First-principles data

formula & symmetry & case & method & remark & result \\
\hline
Sn2TeSe6 & C2/m & - & PET-OMat-S+D3(BJ) (machine-learned potential) & - & G$_{Hill}$ 19.09 GPa; Hill Young's modulus E$_{H}$ 48.40 GPa; Voigt-Reuss-Hill Poisson ratio ν$_{VRH}$ 0.268 \\
Ti$_{4}$Zr$_{2}$C$_{5}$ & R-3m, rhombohedral & neutral antisite zirconium on the titanium sublattice (site 1 of 2), 33-atom host supercell & r2SCAN & - & average DOS within approximately ±0.4 eV of the Fermi level 0.456 states/eV per atom \\
Cu2ZnSnSe4 & I-42m & Ir substituting for Sn, 1 in 4 & r2SCAN & - & unit cell dimension a 5.677 Å; cell parameter along the c axis 11.26 Å; mean dopant-site bond length (CN = 4) 2.395 Å; change in cell volume per atom -1.941 % \\
LaP$_{2}$ & Cc, monoclinic & - & SevenNet-0+D3(BJ) (machine-learned potential) & - & formation energy from the elements -1.15 eV per atom \\
La3TiAlS7 & P63 & Si substituting for Al, 1 in 4 & WC & - & average DOS within approximately ±0.4 eV of the Fermi level 0.316 states/eV per atom; near-E$_{F}$ spin polarization 20.71 %; total spin moment m$_{s}$ of the cell 6.455 μB; largest local magnetic moment (spin contribution) 1.398 μB \\
Sn$_{4}$SbP$_{2}$ & R-3m, rhombohedral & bismuth at the tin position (6-fold site), 1 out of 16 & r2SCAN+rVV10 & doubtful: it includes the strain energy of another functional's geometry & energy of substitution 0.18 eV \\
Rh$_{3}$CuZn$_{2}$ & Cmmm, orthorhombic & - & r2SCAN & - & unit cell dimension a 4.213 Å; unit-cell parameter b 12.63 Å; cell parameter along the c axis 5.918 Å; ρ$_{calc}$ 10.61 g/cm3; average distance from each atom to its closest neighbor 2.564 Å; min. internuclear distance 2.555 Å \\
TaIr$_{2}$Ga & I4/mmm, tetragonal & - & r2SCAN-L & - & formation energy from the elements -0.61 eV per atom \\